formula & case & method & remark & energy of the initial state relative to the neutral passivated site alone and H2 in the gas [eV] & energy of the transition state relative to the neutral passivated site alone and H2 in the gas [eV] & energy of the final state relative to the neutral passivated site alone and H2 in the gas [eV] \\
\hline
Ge dangling bond backed by two Ge atoms and one Si atom near the interface of SiO$_{2}$ on Si$_{0.25}$Ge$_{0.75}$(001) at its own lattice constant & 0.5 Å into the Si0.25Ge0.75 from interface 2, total charge 0, reaction: Ge-H + H′2 → Ge-H′ + HH′ & HISS & one path at one site in one model; the same calculation in HSE06 missed its lab check & 0.04 & 3.22 & 0.70 \\